DFT results

Ta3VW2 (P4/mmm) was studied in r²SCAN, where its plasma frequency ω_p equals 4.73 eV, its root mean square (RMS) electron velocity on the Fermi surface equals 3.87 ×10⁵ m/s, its product of electrical resistivity ρ and carrier mean free path λ equals 9.83 ×10⁻¹⁶ Ω m², its lowest plasma frequency ω_p equals 3.60 eV, its maximum plasma frequency equals 5.20 eV and its product of resistivity and electron mean free path along the most favourable axis equals 7.99 ×10⁻¹⁶ Ω m².